single N atom inserted into amorphous Ti₃₇Al₂₇C₃₆, in one cell, at the highest saddle of the easiest endless path, with nearby atoms Al 1.81, Al 1.85, Al 1.93, Ti 2.41 Å away, without zero-point energy
functional: RPBE on rescaled r²SCAN geometries
remark: not checked against measurements; a most stable site has a host atom moved to another place, and a lower one may have been missed; for H in metallic glasses such barriers are mostly above the measured ones; a learned potential made the glass
activation energy for diffusion Qd: 1.47 eV

gas-phase dissociative ionization e⁻ + ZrCl2(NMe2)2 → ZrCl2(NMe2) + NMe2⁺ (rearranged) + 2 e⁻
functional: r²SCAN-D4//ωB97X-D3(BJ)
remark: not checked against measurements
0 K thermochemical threshold energy: 9.59 eV

alpha-quartz SiO₂, (Ga_Si + P_Si) complex, charge +1, spin 1/2, about C1 symmetry, nucleus: Ga with 4 O at 1.75 to 1.92 Å, part of the defect, 1.92 Å from the atom with the most spin
functional: HSE06
remark: HSE06, which gave the structure, may spread the hole too far
net unpaired spin inside the atomic Voronoi polyhedron: -0.008 electrons
site-projected net spin of s character (PAW sphere): -0.005 electrons
l = 1 component of the spin population in the atom's PAW sphere: -0.010 electrons
Nd↑ − Nd↓ in the atom's PAW sphere: 0.003 electrons

Al₆Re (No. 63), Al excess of 0.2 at.%
functional: r²SCAN + dilute-defect thermodynamics
remark: this method missed its lab check on diffusion in compounds; a lower path may exist; may not be converged with the cell's size
Q_eff (Re vacancy, ∥ c, 300 °C), formation plus migration: 4.33 eV

AlP (F-43m) with Se on 6.25% of the P sites (1.5×10²¹ cm⁻³), periodic array of neutral dopants, at the undoped r2SCAN lattice, no spin-orbit coupling
functional: r2SCAN
remark: not checked against measurements
Fermi level position above the CBM: 0.494 eV

individual sodium adatom on the surface of monolayer 1T-PtSe₂
functional: rev-vdW-DF2
remark: the same calculation in r2SCAN+rVV10 missed its lab check on barriers
hopping barrier along the easiest diffusion direction: 0.093 eV

amorphous oxide with a metal composition of In:Ga:Zn = 3:1:1, O atom (bonded to 3 In and 1 Zn; 2.98 Å from the defect) at an O vacancy holding one H (charge +1; as H on metal; the missing O was bonded to 1 In and 2 Ga; nearest metals Ga at 1.9 Å, Ga at 2.2 Å, In at 2.8 Å, In at 3.4 Å and In at 3.5 Å)
functional: LAK on r²SCAN geometries
remark: such values missed their lab check; a learned potential made the glass
C_Q (e²qQ/h) of ¹⁷O: 3.53 MHz

TiN(001)/a-SiO₂/TiN(001) (+1.7 O/nm²), O atom (bonded to 2 Si at 1.61 to 1.66 Å with an angle of 134°; 2.6 Å from the defect's centre; 3.7 Å into the amorphous SiO2 from the electrode's outer plane) at an O vacancy (3.9 Å into the amorphous SiO2 from the electrode's outer plane) in a stack
functional: PBEsol ΔSCF on r²SCAN geometries
remark: atoms' shifts narrowly missed their lab check; one small model of the interface; the shift's zero is unsure by a few tenths of an eV
O 1s CLS vs. the mean BE 3–5.5 Å from the metal in defect-free a-SiO₂: -0.11 eV
initial-state part of the O 1s XPS chemical shift, measured from the mean line position 3–5.5 Å away from the metal in amorphous SiO₂ with the defect absent: 0.13 eV
final-state contribution to the O 1s core-level shift relative to the average line 3 to 5.5 Å from the metal in defect-free amorphous SiO₂: -0.24 eV

an extra Ag atom in organosilicate glass (SiCOH) with CH2 as a quarter of its bridges, charge +1, Fermi level at mid-gap, mean over cells' lowest sites
functional: PBEsol on r²SCAN geometries
remark: not checked against measurements; the glass is a bond-switching model
solution energy relative to bulk Ag: 2.48 eV
dissolution energy with respect to a free Ag atom: -0.61 eV

TiC (Fm-3m), interstitial Cl, most stable site, Cl takes a site of C and pushes that atom out, Cl next to 6 Ti and 4 C, host C displaced off the lattice sites, Cl taken from HCl with release of H2
functional: r2SCAN
remark: not checked against measurements; the lowest interstitial has a host atom off its site, which may take a high barrier to reach
E_sol (no ZPE): 4.67 eV
heat of solution with zero-point correction: 4.69 eV

the gas-phase dissociation SbH2(OtBu) → SbH(OtBu) + H
functional: ωB97M-V//ωB97X-D3(BJ)
remark: not checked against measurements
BDE(0 K): 2.69 eV

TiN(111)/orthorhombic Hf₀.₅Zr₀.₅O₂/TiN(111) stack with 5.6 additional O atoms per nm², Ti atom (bonded to 5 N at 2.04 to 2.14 Å; 2.2 Å from the defect's centre; 2.3 Å into the electrode from the electrode's outer plane that the polarization points towards) at an N vacancy (3.5 Å into the electrode from the electrode's outer plane that the polarization points towards) in a stack
functional: PBEsol ΔSCF on r²SCAN geometries
remark: atoms' shifts narrowly missed their lab check; one small model of the interface; the oxide has a head-to-head domain wall
Ti 2p3/2 BE (vs. EF, calibrated to one measured line): 455.31 eV
Ti 2p core-level shift (CLS) referenced to the mean binding energy within the electrode in the absence of the defect: -0.29 eV
initial-state part of ΔEB(Ti 2p) w.r.t. the mean EB of interior electrode sites with the defect absent: -0.33 eV
total minus initial-state Ti 2p core-level shift, both measured from the mean line inside the electrode in the defect-free model: 0.04 eV